Computed values

r2SCAN predicts that Sc4RhAu3 (Pmmm) (remark: metallic, and in good metals electrons carry most of the heat) has a Pugh ratio (K/G) of 3.12, a speed of longitudinal sound waves of 4.25 km/s, a transverse elastic wave velocity v_t of 2.01 km/s, a mean sound velocity v_m of 2.27 km/s, a θ_D of 254 K and an amorphous limit of the lattice thermal conductivity of 0.65 W/(m K).

r2SCAN gives monoclinic rubidium potassium indium bromide Rb2K3InBr6 (C2/m) a r2SCAN gap without SOC of 3.62 eV.

r2SCAN+rVV10 gives triclinic C17H13ClFNO3 (P-1) an absolute value of the nuclear quadrupole coupling constant of chlorine of 71.5 MHz, a highest Cl NQR frequency of 35.9 MHz, an EFG V_zz (F) of 28.1 ×10²¹ V/m² and a F-site field-gradient asymmetry parameter of 0.15.

r2SCAN + SOC predicts that rhombohedral barium zirconium tungsten nitride Ba2ZrW2N6 (R-3m) has an electronic band gap at the r2SCAN+SOC level of 1.14 eV.

r2SCAN gives monoclinic CsCO2N5 (C2/c) an EFG V_zz (Cs) of -2.58 ×10²¹ V/m², a Cs-site field-gradient asymmetry parameter of 0.38, an absolute value of the nuclear quadrupole coupling constant of cesium of 0.214 MHz, a highest Cs NQR frequency of 0.045 MHz, an EFG V_zz (C) of 1.61 ×10²¹ V/m² and a C-site field-gradient asymmetry parameter of 0.11.

r2SCAN predicts that K3InSi2O7 (P63/mmc) has an average K Bader charge of 0.85 e, an average In Bader charge of 2.10 e, an average Si Bader charge of 3.31 e and an average O Bader charge of -1.61 e.

r2SCAN+rVV10 predicts that monoclinic C6ON4 (P2_1/c) has a b-axis hole mass m_h,b of 3.1 m_e, a hole effective mass along a direction 6° from [10−1] of 4.8 m_e and a hole effective mass along a direction 21° from [101] of 9.3 m_e.

r2SCAN predicts that monoclinic Ag3In2(PO4)3 (C2/c) has a slope of E_g versus pressure of 71.4 meV/GPa, a calculated band gap volume deformation potential of -6.81 eV, a calculated derivative of the smallest direct gap with respect to ln V of -7.21 eV and a bulk modulus under hydrostatic loading of 95.4 GPa.

r2SCAN + SOC gives tetragonal LuOBr (P4/nmm) a depth of the split-off band below the valence-band maximum of 0.32 eV, a SOC-induced valence-band spin splitting of 0.00 meV, a linear spin-splitting coefficient for holes of 0.00 eV Å, a conduction-band spin splitting of 0.00 meV and a SOC-induced spin-splitting parameter α (conduction band) of 0.00 eV Å.

r2SCAN gives hexagonal intermetallic SrAg3Zn (P6_3/mmc) a DOS(E_F) of 0.38 per eV per atom.

r2SCAN+rVV10 gives rhombohedral intermetallic Ba2RhPt (R3m) a wavelength at the reflectance minimum of 570 nm and a reflectivity at the dip of 41 %.

r2SCAN gives cubic intermetallic MgTiRhPd (F-43m) a 450 nm reflectance of 47 %, a 550 nm reflectance of 48 %, a 633 nm reflectance of 47 % and a 650 nm reflectance of 49 %.

r2SCAN predicts that tetragonal intermetallic Rh3In (I4/mmm) has a DOS(E_F) of 0.79 per eV per atom.

r2SCAN gives tetragonal intermetallic Ca3ScIn12 (P4/mmm) an unscreened plasma frequency of 5.92 eV, a Fermi velocity v_F (rms) of 8.88 ×10⁵ m/s, an electrical resistivity times electron MFP of 13.2 ×10⁻¹⁶ Ω m², a minimum plasma energy ħω_p of 5.71 eV, a largest intraband plasma frequency of 6.02 eV and a ρλ product along the best axis of 12.6 ×10⁻¹⁶ Ω m².

r2SCAN+rVV10 gives tetragonal Y4GeTe3 (I4/mmm) a formation energy per atom of -1.51 eV atom⁻¹.

r2SCAN predicts that Mg2GaAs (R-3m) has a Ga-4s N(E_F) per eV per Ga atom of 0.068, a Ga-4p N(E_F) per eV per Ga atom of 0.72, an As-4s N(E_F) per eV per As atom of 0.012 and an As-4p N(E_F) per eV per As atom of 0.055.

r2SCAN+U predicts that cubic Ba2UCmO6 (Fm-3m) has a formation energy per atom of -3.45 eV atom⁻¹.

r2SCAN predicts that trigonal potassium cobalt cadmium hydride KCoCdH6 (P312) has an E(VB) − E(VB−1) of 0.00 eV.

r2SCAN+rVV10 gives monoclinic C17H17N3O2S (P2_1) an effective mass of holes at 2° to the a-axis of 10 m_e and a b-axis hole mass m_h,b of 17 m_e.

r2SCAN predicts that trigonal Na3Sr(BO3)2 (P-3m1) has a Sr-4d N(E_F) per eV per Sr atom of 0.058, a B-2p N(E_F) per eV per B atom of 0.002 and an O-2p N(E_F) per eV per O atom of 0.66.

r2SCAN predicts that orthorhombic intermetallic WNiRh2 (Pmmn) has an interband ε_2 averaged over 800–2500 nm of 50.

r2SCAN predicts that MgAu2Zn (P63/mmc) has an abs. cross section per particle volume (small sphere in water, 400–700 nm) of 22 μm²/μm³ and an abs. cross section per particle volume (small sphere in water, 700–1350 nm) of 3.1 μm²/μm³.

r2SCAN+U gives rhombohedral Mn3Sb(PO4)6 (R3) an atomic volume of 12.2 Å3/atom.

r2SCAN gives hexagonal intermetallic CaNi2Pt3 (P6/mmm) a formation energy per atom of -0.50 eV atom⁻¹.

r2SCAN predicts that orthorhombic intermetallic Ti5MnPt6 (Immm) (remark: metallic, and in good metals electrons carry most of the heat) has a Pugh ratio (K/G) of 2.10, a speed of longitudinal sound waves of 4.99 km/s, a transverse elastic wave velocity v_t of 2.69 km/s, a mean sound velocity v_m of 3.00 km/s, a θ_D of 361 K and an amorphous limit of the lattice thermal conductivity of 0.94 W/(m K).

r2SCAN predicts that orthorhombic intermetallic ZrPd6Cu5 (Cmmm) has a Zr-4d N(E_F) per eV per Zr atom of 0.49, a Pd-4d N(E_F) per eV per Pd atom of 0.18 and a Cu-3d N(E_F) per eV per Cu atom of 0.14.

r2SCAN predicts that PdCu2Au2 (Cmc21) has an abs. cross section per particle volume (small sphere in water, 400–700 nm) of 21 μm²/μm³ and an abs. cross section per particle volume (small sphere in water, 700–1350 nm) of 5.2 μm²/μm³.

r2SCAN predicts that tetragonal Sr3Ag2Fe2O5S2 (I4/mmm) has a formation energy per atom of -1.93 eV atom⁻¹.

r2SCAN predicts that orthorhombic Cu3O2(PO4) (Cmc2_1) has a calculated derivative of the smallest direct gap with respect to ln V of 0.41 eV, a slope of ln(magnetic moment) vs. ln(volume) of -0.15 and a bulk modulus under hydrostatic loading of 45.1 GPa.

HSE06 gives TiNiAs2 (Pnma) a calculated bandgap energy of 0.00 eV.

r2SCAN gives Sr3CaAu (Cm) a slope of ln(magnetic moment) vs. ln(volume) of -0.04 and a bulk modulus under hydrostatic loading of 17.0 GPa.

HSE06 gives monoclinic scandium tin telluride Sc3SnTe2 (C2/m) a calculated E_g (with SOC) of 0.00 eV.